* CrAu5 in Pmmm: WC (remark: doubtful: it includes the strain energy of another functional's geometry) E_f 0.02 eV/atom